Simulation summary

IGZO (space group P2/m, #10), lithium–nitrogen complex (Li_Zn–N_O), cation-ordered structure, O site coordinated by 2 Ga + 2 Zn, average distance 1.99 Å, total magnetic moment 1 μB for q = +3 and 2 μB for q = +2, metastable configuration for q = +2; HISS (remark: one charge is never the lowest (negative U); such values missed their lab check); E_abs for electron photoemission to the conduction band from q = +2 (vertical) 2.55 eV; photon energy of vertical emission on hole capture at charge +2, if radiative 1.50 eV
cubic indium sesquioxide, oxygen-site carbon, spin state with total moment 1 μB for defect charge +5 and 0 μB for defect charge +4, metastable form of the defect at charge +4; HSE06 hybrid DFT (remark: it has rearranged away from the named sites; one charge is never the lowest (negative U); the same atoms are lower as another defect; an unsure charge correction; such energies were too low in their lab check); E_abs for electron photoemission to the conduction band from q = +4 (vertical) 1.94 eV
gallium(III) nitride, fluorine–scandium complex (F_N–Sc_Ga), spin state with total moment 0 μB for defect charge +2 and 1 μB for defect charge +1; DD-r2SCAN (remark: one charge is never the lowest (negative U); such values missed their lab check); E_abs for electron photoemission to the conduction band from q = +1 (vertical) 2.33 eV; photon energy of vertical emission on hole capture at charge +1, if radiative 1.36 eV
HfZrO4 (space group Pc), S on O's site, on the O site with 2 Hf + 1 Zr neighbours at a mean 2.11 Å, net spin 0 μB at charge +4 and 1 μB at charge +3, in a metastable form at charge +4; DD-r2SCAN (remark: it has rearranged away from the named sites; one charge is never the lowest (negative U); the host also self-traps holes; such values missed their lab check); vertical optical ionization energy, hole to the valence band, initial charge state +4 4.02 eV
monoclinic HfO2 (space group P21/c), interstitial H next to interstitial O, net spin 1 μB at charge 0 and 0 μB at charge -1; r2SCAN meta-GGA (remark: one charge is never the lowest (negative U); the host also self-traps holes; such energies were too low in their lab check); vertical optical ionization energy, hole to the valence band, initial charge state 0 2.52 eV
alpha-quartz silicon dioxide, carbon–copper complex (C_O–Cuᵢ), spin state with total moment 1 μB for defect charge -2 and 0 μB for defect charge -3, metastable form of the defect at charge -3; r2SCAN meta-GGA (remark: one charge is never the lowest (negative U); an unsure charge correction; such energies were too low in their lab check); E_abs for electron photoemission to the conduction band from q = -3 (vertical) 1.90 eV; photon energy of vertical emission on hole capture at charge -3, if radiative 4.71 eV
silicon, germanium–carbon complex (Ge_Si–Cᵢ), spin state with total moment 0 μB for defect charge 0 and 1 μB for defect charge -1; HSE06 hybrid DFT (remark: such energies were too low in their lab check); E_abs for electron photoemission to the conduction band from q = -1 (vertical) 0.29 eV; photon energy of vertical emission on hole capture at charge -1, if radiative 0.85 eV; vertical optical ionization energy, hole to the valence band, initial charge state 0 1.09 eV
rutile titania (space group P4₂/mnm, #136), titanium-site technetium, spin state with total moment 2 μB for defect charge -1 and 3 μB for defect charge -2; HISS (remark: a lower electronic state was found; depends on the cell's size; such values missed their lab check); E_abs for electron photoemission to the conduction band from q = -2 (vertical) 1.89 eV
hexagonal lanthanum(III) oxide (space group P3̄m1, #164), lanthanum-site carbon, spin state with total moment 2 μB for defect charge -3 and 1 μB for defect charge -4; HSE06 hybrid DFT (remark: the same atoms are lower as another defect; such energies were too low in their lab check); E_abs for electron photoemission to the conduction band from q = -4 (vertical) 2.01 eV
diamond-cubic Ge (space group Fd-3m), In on Ge's site next to In on Ge's site, net spin 1 μB at charge -1 and 0 μB at charge -2; DD-r2SCAN (remark: the pair isn't bound at some charges; such values missed their lab check); E_abs for electron photoemission to the conduction band from q = -2 (vertical) 0.27 eV; photon energy of vertical emission on hole capture at charge -2, if radiative 0.44 eV
c-boron nitride, boron-site silicon, spin state with total moment 1 μB for defect charge 0 and 0 μB for defect charge -1; HISS (remark: one charge is never the lowest (negative U); such values missed their lab check); E_abs for electron photoemission to the conduction band from q = -1 (vertical) 3.92 eV; photon energy of vertical emission on hole capture at charge -1, if radiative 2.74 eV
zinc-blende CdTe (space group F-43m), vacancy of Te, net spin 1 μB at charge +1 and 0 μB at charge 0; HISS (remark: one charge is never the lowest (negative U); such values missed their lab check); E_abs for electron photoemission to the conduction band from q = 0 (vertical) 1.75 eV; photon energy of vertical emission on hole capture at charge 0, if radiative 0.10 eV
α-aluminium oxide, hafnium–hydrogen complex (Hf_Al–Hᵢ), spin state with total moment 0 μB for defect charge 0 and 1 μB for defect charge -1; r2SCAN meta-GGA (remark: such energies were too low in their lab check); E_abs for electron photoemission to the conduction band from q = -1 (vertical) 1.57 eV; photon energy of vertical emission on hole capture at charge -1, if radiative 5.59 eV
monoclinic ZrO2 (space group P21/c), Ni on Zr's site, net spin 2 μB at charge -2 and 1 μB at charge -3; HSE06 hybrid DFT (remark: such energies were too low in their lab check); E_abs for electron photoemission to the conduction band from q = -3 (vertical) 1.67 eV
CaF2 (space group Fm-3m), La on Ca's site, net spin 0 μB at charge +1 and 1 μB at charge 0; r2SCAN meta-GGA (remark: such energies were too low in their lab check); E_abs for electron photoemission to the conduction band from q = 0 (vertical) 2.26 eV; photon energy of vertical emission on hole capture at charge 0, if radiative 5.78 eV
gallium(III) arsenide, sulfur–hydrogen complex (S_As–Hᵢ), spin state with total moment 0 μB for defect charge +2 and 1 μB for defect charge +1, metastable form of the defect at charge +1; r2SCAN meta-GGA (remark: one charge is never the lowest (negative U); the pair isn't bound at some charges; such energies were too low in their lab check); E_abs for electron photoemission to the conduction band from q = +1 (vertical) 0.65 eV; photon energy of vertical emission on hole capture at charge +1, if radiative 0.31 eV